Computed values

| crystal | symmetry | functional | result |
|---|---|---|---|
| Pd9CuSn2 | P4/mmm, tetragonal | r2SCAN | second-order elastic constant C11 194 GPa; second-order elastic constant C12 155 GPa; second-order elastic constant C13 158 GPa; second-order elastic constant C33 195 GPa; second-order elastic constant C44 68.2 GPa; second-order elastic constant C66 61.2 GPa |
| brownmillerite-type Ca2MnFeO5 | - | r²SCAN+U | second-order elastic constant C11 208 GPa; second-order elastic constant C12 98.9 GPa; second-order elastic constant C13 85.9 GPa; second-order elastic constant C22 192 GPa; second-order elastic constant C23 115 GPa; second-order elastic constant C33 207 GPa |